Calculated properties

formula & space group & system & functional & formation energy of V_O at midgap in the O-poor limit [eV] \\
\hline
pyrochlore Y2Hf2O7 & Fd-3m & O vacancy & the study of a defect (r²SCAN, against HSE06's band edges) & -2.56 \\